Simulation summary

[ωB97M-V/SMD//B3LYP-D4] cleavage of the Al–O bond by HCl in water for the AlF2(H2O)-OAl(OH)2(H2O) cluster model of Al2O3, with 3 extra waters treated explicitly, 1 mol L⁻¹ preassembled etchant, metal first coordinates the incoming group (remark: this method missed its lab check; includes the metal's uptake of water; the metal may hold too few waters; forms with a further bridge, which can be much lower, were left out): electronic energy of the pre-reaction complex with respect to the separated reactants = -140.0 kJ mol⁻¹, ΔE_elec of TS1 (Al-Cl formation) vs. separated reactants = -109.7 kJ mol⁻¹, Eel(intermediate) − Eel(separated reactants) with the bond intact and a new non-H2O ligand on the metal = -124.5 kJ mol⁻¹, electronic energy of the product complex relative to the isolated reactants = -92.7 kJ mol⁻¹
[ωB97M-V/SMD//B3LYP-D4] cleavage of the Si–N bond by H3PO4 in water for the SiF3-N(CH3)2 cluster model of SiCN, explicit solvation by 3 further H2O, 1 mol dm⁻³ etchant, by an associative mechanism (remark: this method missed its lab check): electronic energy of the pre-reaction complex with respect to the separated reactants = -32.1 kJ mol⁻¹, electronic energy change from the isolated reactants to the first TS (silicon–oxygen bond formation and 4 hydrogen transfers) = -18.5 kJ mol⁻¹, electronic energy of formation of the first intermediate (adduct) from the isolated reactants = -127.5 kJ mol⁻¹, ΔE‡_elec (separated reactants → TS2, Si–O bond formation) = -107.5 kJ mol⁻¹, Eel(INT2, adduct) − Eel(separated reactants) = -153.8 kJ mol⁻¹, TS3 electronic energy (H transfer, vs. free reactants) = -141.6 kJ mol⁻¹
[ωB97M-V/SMD//B3LYP-D4] the aqueous cleavage of the Zr-O bond of Zr(OH)3-OZr(OH)3 (a cluster model of ZrO2) by HF, no further explicit waters, etchant at 1 mol/L, a path on which the metal first binds the new group (remark: this method missed its lab check; includes the metal's uptake of water; the metal may hold too few waters; forms with a further bridge, which can be much lower, were left out): electronic energy of the pre-reaction complex with respect to the separated reactants = -48.1 kJ mol⁻¹, relative electronic energy of TS1 (Zr–F formation and H transfer, separated reactants set to zero) = -43.9 kJ mol⁻¹, electronic energy of the first intermediate (bond intact, new non-water ligand on the metal) relative to the separated reactants = -124.3 kJ mol⁻¹, electronic energy of the second transition state (hydrogen transfer) with respect to the isolated reactants = -49.4 kJ mol⁻¹, electronic energy, with respect to the isolated reactants, of the second intermediate with the bond unbroken and a new group other than H2O bound to the metal centre = -98.9 kJ mol⁻¹, ΔEel of the Zr–O bond-breaking transition state TS3 vs. separated reactants = -64.2 kJ mol⁻¹
[ωB97M-V/SMD//B3LYP-D4] the aqueous cleavage of the In-O bond of In(OH)2(H2O)-OIn(OH)2(H2O) (a cluster model of In2O3) by two HF, 3 further explicit waters, etchant at 1 mol/L, its parts already together, a path on which the metal first binds the new group (remark: this method missed its lab check; includes the metal's uptake of water; the metal may hold too few waters; forms with a further bridge, which can be much lower, were left out): electronic energy of the pre-reaction complex with respect to the separated reactants = -187.6 kJ mol⁻¹, ΔE_elec of TS1 (In-F formation) vs. separated reactants = -160.4 kJ mol⁻¹, electronic energy of the first intermediate (bond intact, new non-water ligand on the metal) relative to the separated reactants = -190.8 kJ mol⁻¹, ΔE‡_elec (separated reactants → TS2, In–F bond formation) = -167.2 kJ mol⁻¹, electronic energy, with respect to the isolated reactants, of the second intermediate with the bond unbroken and a new group other than H2O bound to the metal centre = -208.7 kJ mol⁻¹, ΔEel of the In–O bond-breaking transition state TS3 vs. separated reactants = -164.6 kJ mol⁻¹
[ωB97M-V/SMD//B3LYP-D4] the aqueous cleavage of the Si-F bond of Si(OH)3-F by water, 2 further explicit waters, in pure water, associative path (remark: this method missed its lab check): electronic energy of the pre-reaction complex with respect to the separated reactants = -48.4 kJ mol⁻¹, ΔE_elec of TS1 (Si-O formation) vs. separated reactants = -24.1 kJ mol⁻¹, electronic energy of formation of the first intermediate (adduct) from the isolated reactants = -32.0 kJ mol⁻¹, second-step (2 H transfers) transition-state electronic energy relative to the reactants at infinite separation = 0.6 kJ mol⁻¹, Eel(INT2, adduct) − Eel(separated reactants) = -1.5 kJ mol⁻¹, electronic energy of the third transition state relative to the separated reactants, Si-F breaks and 2 H transfers = 16.5 kJ mol⁻¹
[ωB97M-V/SMD//B3LYP-D4] wet chemical oxidation of the Si-Ge bond in SiGe (cluster model Si(GeH3)(OH)F-GeH3) by HO2⁻ in water, with 3 extra water molecules treated explicitly, 1 mol L⁻¹ etchant, oxidation via a multistep mechanism (remark: this method missed its lab check): electronic energy of the pre-reaction complex with respect to the separated reactants = -83.1 kJ mol⁻¹, electronic energy change from the isolated reactants to the first TS (silicon–oxygen bond formation and 2 hydrogen transfers) = -37.4 kJ mol⁻¹, electronic energy of formation of the first intermediate (adduct) from the isolated reactants = -95.6 kJ mol⁻¹, electronic energy of TS2 (Si-Ge bond cleavage) relative to the separated reactants = -76.8 kJ mol⁻¹, electronic energy change from the isolated reactants to the second intermediate (bond cleaved, center bearing a new group) = -95.8 kJ mol⁻¹, electronic energy of the third transition state relative to the separated reactants (Ge-O forms, O-O breaks and H transfer) = -41.6 kJ/mol
[ωB97M-V/SMD//B3LYP-D4] Si–N bond-breaking step in the wet etching of SiCN (modeled by the Si(CH2SiH3)(OH)2-NHSiH3 cluster) by aqueous HO2⁻ with retention of the etchant's O–O bond, explicit solvation by 3 further H2O, 1 mol dm⁻³ etchant, by an associative mechanism (remark: this method missed its lab check): electronic energy of the pre-reaction complex with respect to the separated reactants = -67.6 kJ mol⁻¹, ΔE_elec of TS1 (Si-O formation) vs. separated reactants = -38.4 kJ mol⁻¹, electronic energy of formation of the first intermediate (adduct) from the isolated reactants = -56.0 kJ mol⁻¹, electronic energy of the second transition state (hydrogen transfer) with respect to the isolated reactants = -15.8 kJ mol⁻¹, Eel(INT2, adduct) − Eel(separated reactants) = -47.9 kJ mol⁻¹, third-transition-state electronic energy ΔE measured from the isolated reactants (Si–N bond scission accompanied by H transfer) = -26.0 kJ mol⁻¹
[ωB97M-V/SMD//B3LYP-D4] the aqueous cleavage of the Cd-S bond of Cd(OH)(H2O)2-SH (a cluster model of CdS) by OH⁻, 3 further explicit waters, etchant at 1 mol/L, hydrolysis (remark: this method missed its lab check; includes the metal's uptake of water; the metal may hold too few waters): electronic energy of the pre-reaction complex with respect to the separated reactants = -112.5 kJ mol⁻¹, electronic energy of the transition state relative to the separated reactants (Cd-O forms and Cd-S breaks) = -44.4 kJ/mol, electronic energy of the product complex relative to the isolated reactants = -49.3 kJ mol⁻¹
[ωB97M-V/SMD//B3LYP-D4] Ge–N bond cleavage in GeF3-NH2 (a cluster model of an oxidized germanium nitride surface) by OH⁻ in aqueous solution, explicit solvation by 3 further H2O, 1 mol dm⁻³ etchant, by an associative mechanism (remark: this method missed its lab check): electronic energy of the pre-reaction complex with respect to the separated reactants = -33.5 kJ mol⁻¹, relative electronic energy of TS1 (Ge–O formation and H transfer, separated reactants set to zero) = -26.1 kJ mol⁻¹, electronic energy of formation of the first intermediate (adduct) from the isolated reactants = -178.0 kJ mol⁻¹, ΔE‡_elec (separated reactants → TS2, Ge–O bond formation) = -146.8 kJ mol⁻¹, Eel(INT2, adduct) − Eel(separated reactants) = -154.8 kJ mol⁻¹, ΔE‡ of TS3 for 2 H transfers, measured from the separated reactants = -141.6 kJ mol⁻¹
[ωB97M-V/SMD//B3LYP-D4] the aqueous cleavage of the Si-O bond of Si(OH)3-OPO(OH)2 (a cluster model of phosphosilicate glass) by HF with HCl, 3 further explicit waters, etchant at 1 mol/L, its parts already together, associative path (remark: this method missed its lab check): electronic energy of the pre-reaction complex with respect to the separated reactants = -78.0 kJ mol⁻¹, relative electronic energy of TS1 (Si–F formation and H transfer, separated reactants set to zero) = -51.7 kJ mol⁻¹, electronic energy of INT (adduct) relative to infinitely separated reactants = -102.1 kJ mol⁻¹, electronic energy of TS2 (Si-O bond cleavage) relative to the separated reactants = -87.1 kJ mol⁻¹, electronic energy of the product complex relative to the isolated reactants = -107.0 kJ mol⁻¹
[ωB97M-V/SMD//B3LYP-D4] Sc(OH)2(H2O)-NHSc(OH)2(H2O) + H2O2(aq) Sc-N bond-cleavage step without O-O scission, on a cluster model of ScN, 3 additional explicit waters, etchant concentration 1 mol/L, via initial coordination of the entering group to the metal (remark: this method missed its lab check; includes the metal's uptake of water; the metal may hold too few waters; forms with a further bridge, which can be much lower, were left out): electronic energy of the pre-reaction complex with respect to the separated reactants = -156.6 kJ mol⁻¹, relative electronic energy of TS1 (Sc–O formation and H transfer, separated reactants set to zero) = -127.5 kJ mol⁻¹, Eel(intermediate) − Eel(separated reactants) with the bond intact and a new non-H2O ligand on the metal = -163.9 kJ mol⁻¹, relative electronic energy of transition state 2 (Sc-N scission and H transfer, separated reactants as zero) = -113.6 kJ mol⁻¹, electronic energy of the product complex relative to the isolated reactants = -217.0 kJ mol⁻¹
[ωB97M-V/SMD//B3LYP-D4] the aqueous cleavage of the Si-O bond of Si(OH)3-OH by acid hydrolysis with H3O⁺, no further explicit waters, etchant at 1 mol/L, associative path (remark: this method missed its lab check; with so few waters the separated reactants lie too high, so the etchant seems too reactive): electronic energy of the pre-reaction complex with respect to the separated reactants = -36.0 kJ mol⁻¹, ΔE_elec of TS1 (Si-O formation) vs. separated reactants = 13.1 kJ mol⁻¹, electronic energy of INT (adduct) relative to infinitely separated reactants = -20.5 kJ mol⁻¹, electronic energy of TS2 (Si-O bond cleavage) relative to the separated reactants = 12.4 kJ mol⁻¹, electronic energy of the product complex relative to the isolated reactants = -35.7 kJ mol⁻¹
[ωB97M-V/SMD//B3LYP-D4] cleavage of the Si-H bond of Si(GeH3)3-H (a cluster model of SiGe) by HF2⁻ with NH4⁺ in aqueous solution, 3 more waters included explicitly, 1 mol dm⁻³ etchant with its components already associated, proceeds associatively (remark: this method missed its lab check): electronic energy of the pre-reaction complex with respect to the separated reactants = -32.3 kJ mol⁻¹, electronic energy of INT (adduct) relative to infinitely separated reactants = 11.4 kJ mol⁻¹, relative electronic energy of TS2 (Si–H scission with H transfer, separated reactants = 0) = 39.8 kJ mol⁻¹, electronic energy of the product complex relative to the isolated reactants = -69.0 kJ mol⁻¹
[ωB97M-V/SMD//B3LYP-D4] breaking of the Ge-Si bond in a cluster model of SiGe, Ge(SiH3)(OH)F-SiH3, on reaction with F⁻ in the aqueous phase, explicit solvation by 3 further H2O, 1 mol dm⁻³ etchant, by an associative mechanism (remark: this method missed its lab check): electronic energy of the pre-reaction complex with respect to the separated reactants = -45.4 kJ mol⁻¹, electronic energy of formation of the first intermediate (adduct) from the isolated reactants = -63.6 kJ mol⁻¹, electronic energy of the second transition state relative to the separated reactants (Ge-O forms and Ge-Si breaks) = 64.0 kJ/mol, electronic energy change from the isolated reactants to the second intermediate (bond cleaved, center bearing a new group) = 58.8 kJ mol⁻¹, TS3 electronic energy (H transfer, vs. free reactants) = 66.5 kJ mol⁻¹, electronic energy of the product complex relative to the isolated reactants = -91.8 kJ mol⁻¹
[ωB97M-V/SMD//B3LYP-D4] Si nitride Si-N bond cleavage by HF2⁻ (SiF3-NHSiH3 cluster, aqueous phase), 1 extra explicit H2O, 1 M etchant, associative mechanism (remark: this method missed its lab check; with so few waters the separated reactants lie too high, so the etchant seems too reactive): electronic energy of the pre-reaction complex with respect to the separated reactants = -26.1 kJ mol⁻¹, electronic energy of formation of the first intermediate (adduct) from the isolated reactants = -88.5 kJ mol⁻¹, electronic energy of the second transition state relative to the separated reactants (Si-O forms and 2 H transfers) = -57.2 kJ/mol, Eel(INT2, adduct) − Eel(separated reactants) = -128.8 kJ mol⁻¹, ΔEel of the Si–N bond-breaking transition state TS3 vs. separated reactants = -88.0 kJ mol⁻¹, electronic energy of the product complex relative to the isolated reactants = -145.0 kJ mol⁻¹
[ωB97M-V/SMD//B3LYP-D4] cleavage of the Si–Ge bond by HF in water for the SiH2(GeH3)-GeH3 cluster model of SiGe, explicit solvation by 6 further H2O, 1 mol dm⁻³ etchant, by an associative mechanism (remark: this method missed its lab check): electronic energy of the pre-reaction complex with respect to the separated reactants = -28.7 kJ mol⁻¹, ΔE_elec of TS1 (Si-F formation) vs. separated reactants = 7.7 kJ mol⁻¹, electronic energy of formation of the first intermediate (adduct) from the isolated reactants = 3.3 kJ mol⁻¹, electronic energy change from the isolated reactants to the second intermediate (bond cleaved, center bearing a new group) = 28.7 kJ mol⁻¹, TS3 electronic energy (H transfer, vs. free reactants) = 36.0 kJ mol⁻¹, electronic energy of the product complex relative to the isolated reactants = -85.3 kJ mol⁻¹
[ωB97M-V/SMD//B3LYP-D4] aqueous etching of the Hf–O linkage of the cluster Hf(OH)3-OAl(OH)2(H2O), a model of doped or mixed HfO2, by HCl, with 3 extra waters treated explicitly, 1 mol L⁻¹ preassembled etchant, direct pathway involving no adduct (remark: this method missed its lab check; includes the metal's uptake of water; the metal may hold too few waters; forms with a further bridge, which can be much lower, were left out): electronic energy of the pre-reaction complex with respect to the separated reactants = -174.9 kJ mol⁻¹, electronic energy of the transition state relative to the separated reactants (Hf-Cl forms and Hf-O breaks) = -137.4 kJ/mol, electronic energy of the product complex relative to the isolated reactants = -165.3 kJ mol⁻¹
[ωB97M-V/SMD//B3LYP-D4] water attack facilitated by H3PO4(aq) on the SiN_x model cluster Si(OH)3-NHSiF3 with rupture of the Si–N bond, explicit solvation by 3 further H2O, 1 mol dm⁻³ etchant, by an associative mechanism (remark: this method missed its lab check): electronic energy of the pre-reaction complex with respect to the separated reactants = -49.2 kJ mol⁻¹, relative electronic energy of TS1 (Si–O formation and H transfer, separated reactants set to zero) = 7.0 kJ mol⁻¹, electronic energy of formation of the first intermediate (adduct) from the isolated reactants = -22.5 kJ mol⁻¹, electronic energy of the second transition state (hydrogen transfer) with respect to the isolated reactants = -20.5 kJ mol⁻¹, Eel(INT2, adduct) − Eel(separated reactants) = -27.8 kJ mol⁻¹, ΔEel of the Si–N bond-breaking transition state TS3 vs. separated reactants = -23.2 kJ mol⁻¹
[ωB97M-V/SMD//B3LYP-D4] aqueous cleavage of the Si-O bond of Si(OSiH3)2(SiH3)-OSiH3 (a cluster model of silicon's native oxide) by H3PO4, explicit solvation by 3 further H2O, 1 mol dm⁻³ etchant, by an associative mechanism (remark: this method missed its lab check): electronic energy of the pre-reaction complex with respect to the separated reactants = -37.3 kJ mol⁻¹, ΔE_elec of TS1 (Si-O formation) vs. separated reactants = -11.0 kJ mol⁻¹, electronic energy of INT (adduct) relative to infinitely separated reactants = -10.0 kJ mol⁻¹, relative electronic energy of transition state 2 (Si-O scission and H transfer, separated reactants as zero) = 3.9 kJ mol⁻¹, electronic energy of the product complex relative to the isolated reactants = -42.1 kJ mol⁻¹
[ωB97M-V/SMD//B3LYP-D4] F⁻-induced Si-N bond cleavage of Si(NH2)2-NH within the Si(NH2)2NH(SiH2NH)3 ring in aqueous solution, modelling silicon nitride, explicit solvation by 3 further H2O, 1 mol dm⁻³ etchant, by an associative mechanism (remark: this method missed its lab check): electronic energy of the pre-reaction complex with respect to the separated reactants = -48.2 kJ mol⁻¹, ΔE_elec of TS1 (Si-F formation) vs. separated reactants = -13.2 kJ mol⁻¹, electronic energy of formation of the first intermediate (adduct) from the isolated reactants = -47.5 kJ mol⁻¹, electronic energy of the second transition state (hydrogen transfer) with respect to the isolated reactants = 14.6 kJ mol⁻¹, Eel(INT2, adduct) − Eel(separated reactants) = 0.0 kJ mol⁻¹, electronic energy change from the isolated reactants to intermediate 3 (adduct) = 0.0 kJ mol⁻¹
[ωB97M-V/SMD//B3LYP-D4] breaking of the Zr-O bond in a cluster model of ZrO2, Zr(OH)3-OZr(OH)3, on reaction with F⁻ in the aqueous phase, 1 explicit waters added, 1 mol/L etchant, incoming group attaches to the metal first (remark: this method missed its lab check; includes the metal's uptake of water; the metal may hold too few waters; with so few waters the separated reactants lie too high, so the etchant seems too reactive; forms with a further bridge, which can be much lower, were left out): electronic energy of the pre-reaction complex with respect to the separated reactants = -96.9 kJ mol⁻¹, ΔE_elec of TS1 (Zr-F formation) vs. separated reactants = -80.0 kJ mol⁻¹, electronic energy of the first intermediate (bond intact, new non-water ligand on the metal) relative to the separated reactants = -148.0 kJ mol⁻¹, electronic energy of the second transition state (hydrogen transfer) with respect to the isolated reactants = -81.4 kJ mol⁻¹, electronic energy, with respect to the isolated reactants, of the second intermediate with the bond unbroken and a new group other than H2O bound to the metal centre = -148.4 kJ mol⁻¹, ΔEel of the Zr–O bond-breaking transition state TS3 vs. separated reactants = -93.8 kJ mol⁻¹
[ωB97M-V/SMD//B3LYP-D4] cleavage of the Hf–O bond by H3PO4 in water for the Hf(OH)3-OHf(OH)3 cluster model of HfO2, 4 additional explicit waters, etchant concentration 1 mol/L, via initial coordination of the entering group to the metal (remark: this method missed its lab check; includes the metal's uptake of water; the metal may hold too few waters; forms with a further bridge, which can be much lower, were left out): electronic energy of the pre-reaction complex with respect to the separated reactants = -232.9 kJ mol⁻¹, ΔE_elec of TS1 (Hf-O formation) vs. separated reactants = -196.2 kJ mol⁻¹, electronic energy of the first intermediate (bond intact, new non-water ligand on the metal) relative to the separated reactants = -262.9 kJ mol⁻¹, electronic energy of the second transition state (hydrogen transfer) with respect to the isolated reactants = -210.2 kJ mol⁻¹, electronic energy, with respect to the isolated reactants, of the second intermediate with the bond unbroken and a new group other than H2O bound to the metal centre = -216.5 kJ mol⁻¹, ΔEel of the Hf–O bond-breaking transition state TS3 vs. separated reactants = -204.6 kJ mol⁻¹
[ωB97M-V/SMD//B3LYP-D4] silicon nitride Si-N scission by HF2⁻ with NH4⁺ (aqueous, cluster model SiH(OH)2-NHSiH3), 3 more waters included explicitly, 1 mol dm⁻³ etchant with its components already associated, proceeds associatively (remark: this method missed its lab check): electronic energy of the pre-reaction complex with respect to the separated reactants = -48.9 kJ mol⁻¹, ΔE_elec of TS1 (Si-F formation) vs. separated reactants = -20.5 kJ mol⁻¹, electronic energy of formation of the first intermediate (adduct) from the isolated reactants = -37.0 kJ mol⁻¹, electronic energy of the second transition state (hydrogen transfer) with respect to the isolated reactants = -23.6 kJ mol⁻¹, Eel(INT2, adduct) − Eel(separated reactants) = -81.4 kJ mol⁻¹, ΔEel of the Si–N bond-breaking transition state TS3 vs. separated reactants = -66.7 kJ mol⁻¹
[ωB97M-V/SMD//B3LYP-D4] Si–Ge bond-breaking step in the wet etching of SiGe (modeled by the SiH2(GeH3)-GeH3 cluster) by aqueous HF with acetic acid, 3 more waters included explicitly, 1 mol dm⁻³ etchant with its components already associated, proceeds associatively (remark: this method missed its lab check): electronic energy of the pre-reaction complex with respect to the separated reactants = -19.2 kJ mol⁻¹